DFT results

Calculations on RuBaN3 (space group #12) with r²SCAN yield a shortest distance from Ru to another atom of 1.848 Å.